DFT results

ScAl3 (Pm-3m, No. 221), Nb_Al by RPBE on r2SCAN geometries (remark: not checked against measurements) → solution energy of Nb relative to bulk Nb and bulk Al 0.88 eV
reaction N2* → 2 N* on Si-terminated ZrSi2(021) (axes c < a < b) by harmonic transition-state theory on optB88-vdW//rev-vdW-DF2 (remark: the same calculation in rev-vdW-DF2 missed its lab check on barriers) → log10 of the rate constant of the forward reaction in s⁻¹ at 200 °C 2.3, log10 of the rate constant of the forward reaction in s⁻¹ at 300 °C 3.9, log10 of the rate constant of the forward reaction in s⁻¹ at 400 °C 5.0, common logarithm of the rate constant of the back reaction in s⁻¹ per site, at 300 °C and unit coverages -13.8, log10 of the fraction of gas-phase collisions with the surface that lead to reaction at 300 °C -8.4
OH on clean β-Mo2N(001), coverage 0.69 per nm², intact by RPBE (remark: the same calculation in r2SCAN+rVV10 missed its lab check; the surface is metastable, as it has a lower form) → adsorbate binding energy E_b (more negative = stronger binding) -3.55 eV
aqueous Si(GeH3)F2-GeH3 + HF2⁻ reaction (Si–Ge cleavage, SiGe cluster model), 3 further explicit waters, etchant at 1 mol/L, associative path by B3LYP-D4/C-PCM (remark: this method missed its lab check; B3LYP-D4 and ωB97M-V disagree, so the saddle may be misplaced; ωB97M-V's barriers for Ge and SiGe are far above those from measured etch rates) → ΔG at 25 °C from the lower to the upper of the two points defining the ωB97M-V barrier 69.4 kJ/mol
Si-for-Ga substitution in a freestanding monolayer of GaS by rev-vdW-DF2 (remark: a lower bound, as the guest's own compounds aren't counted; not checked against measurements) → neutral-state formation energy, Ga-rich, relative to Si in the cubic diamond structure (Fd-3m) 1.86 eV, neutral-state formation energy, S-rich, relative to Si in the cubic diamond structure (Fd-3m) 0.58 eV
MoSi2(110) surface step SiH2Br(a) → SiHBr(a) + H(a) (tetragonal phase, Mo/Si-terminated) by rev-vdW-DF2 (remark: a lower path, on which other bonds change too, may exist; further bonds break past the saddle) → Si–H distance in the transition state, breaking bond 2.50 Å, rigid-slab imaginary frequency at the first-order saddle point, given as a positive number 92 1/cm, q_ads(TS), net Bader charge -0.71 e, change in forward activation energy on including zero-point energy -0.07 eV
first transition state in the aqueous cleavage of the Si-O bond of SiF2-O in the ring SiF2O(SiH2O)4 (a cluster model of SiO2) by acid hydrolysis with H3O⁺, 3 further explicit waters, etchant at 1 mol/L, associative path; at this point: Si-O forms by ωB97M-V/SMD//B3LYP-D4 → Si–O(leaving group) Wiberg bond index 0.70, q_IAO(central Si) 2.02 e, IAO charge q(O) of the leaving atom -1.00 e, Wiberg index for the partially formed Si-O bond 0.19
the reaction CH3OH* → CH3O* + H* on Mo(111) by rev-vdW-DF2 → O–H distance in the transition state, breaking bond 1.31 Å, rigid-slab imaginary frequency at the first-order saddle point, given as a positive number 1363 1/cm, q_ads(TS), net Bader charge -0.47 e, change in forward activation energy on including zero-point energy -0.20 eV
the gas-phase ion-pair formation e⁻ + InMe(NHtBu) → InMe⁻ + NHtBu⁺ (rearranged) + e⁻ by r2SCAN-D4//ωB97X-D3(BJ) (remark: not checked against measurements) → minimum energy thermochemically required for the reaction at 0 K 6.12 eV
Cu (Fm-3m), W-S pair (W on Cu's site and S on Cu's site), 108-site supercell, 2.38 Å apart, on lattice sites 2.53 Å apart, sharing 4 host neighbours by PBEsol on rescaled r2SCAN geometries (remark: the same calculation in r2SCAN missed its lab check on indium's pairs in Cu and Ag; the interaction reaches far, so further shells and periodic images may matter) → E_bind (> 0 attractive, < 0 repulsive) 0.251 eV
gas-phase dissociation LaCl2(NHMe) → LaCl2 + NHMe by ωB97M-V//ωB97X-D3(BJ) (remark: not checked against measurements) → D_0 4.00 eV
Ta-substituted 2H-MoTe2 (P63/mmc, 12.5% of the Mo sublattice, 1.6×10²¹ dopants/cm³), bulk layered crystal, periodic array of neutral dopants, at the undoped r2SCAN+rVV10 lattice, no spin-orbit coupling by LAK on r2SCAN+rVV10 geometries (remark: not checked against measurements) → ratio of free-hole concentration to dopant concentration 1